DD-PBE0 on HSE06 geometries gives a nearest-neighbor H_{i}–Vac_{Al} pair in theta-Al2O3 (S = 1/2 center of charge -1 and roughly Cs symmetry, on the Al site coordinated by 4 O at 1.77 Å on average) a total spin population on the Al atoms of -0.01 electrons, a total spin population on the H atoms of 0.00 electrons and a total spin population on the O atoms of 1.01 electrons.